Calculated properties

Q: What does r²SCAN give for VNiRuGa [I-4m2]?
A: The imaginary part of the interband dielectric function at 0.5 eV is 57, the imaginary part of the interband dielectric function at 0.75 eV is 43, the imaginary part of the interband dielectric function at 1 eV is 46, the imaginary part of the interband dielectric function at 1.25 eV is 37, the imaginary part of the interband dielectric function at 1.5 eV is 33 and the imaginary part of the interband dielectric function at 2 eV is 38.

Task: estimate the r²SCAN result for Mg2Pd3Zn [Cmmm].
Answer: imaginary part of the interband dielectric function at 0.5 eV 40, imaginary part of the interband dielectric function at 0.75 eV 27, imaginary part of the interband dielectric function at 1 eV 19, imaginary part of the interband dielectric function at 1.25 eV 14, imaginary part of the interband dielectric function at 1.5 eV 12 and imaginary part of the interband dielectric function at 2 eV 9.5